{"compound": "delafossite YCuO2", "space_group": "R-3m", "system": "+2.4% biaxial strain in the (0001) plane, other dimensions held", "method": "LDA+U", "calculated lowest direct bandgap [eV]": 3.324}
{"compound": "orthorhombic ZnGeN₂", "space_group": "Pna2₁", "system": "+2.25% (001) biaxial strain", "experimental value": "unstrained ZnGeN2 (orthorhombic, Pna21): band gap = 3.3 eV (direct)", "method": "B3PW91", "calculated lowest direct bandgap [eV]": 3.342}